Cu7Ge [P-6m2] | r2SCAN meta-GGA | ΔE_f: 0.01 eV per atom
AcVO3 [Pm-3m] | r2SCAN meta-GGA | ΔE_f: -3.28 eV per atom
ceria (CeO₂) [Fm3̄m, cubic] | r2SCAN meta-GGA | ΔE_f: -3.72 eV per atom; vs experiment: formation enthalpy -1088.7 kJ/mol, or -3.7612 eV/atom (cerianite, 298.15 K)
GaCo₂Zr₂ [Immm, orthorhombic] | r2SCAN meta-GGA | ΔE_f: -0.39 eV per atom
AgZnGaS3 [Cm] | r2SCAN meta-GGA | ΔE_f: -0.73 eV per atom
Zr₃₂C₄O₁₂Cl [Cm, monoclinic], without spin polarization | r2SCAN meta-GGA | ΔE_f: -1.61 eV per atom
NbAlO₄ [Pbcn, orthorhombic] | r2SCAN meta-GGA | ΔE_f: -3.07 eV per atom
Ga₂Pd₉Ta [P4/mmm, tetragonal] | r2SCAN meta-GGA | ΔE_f: -0.51 eV per atom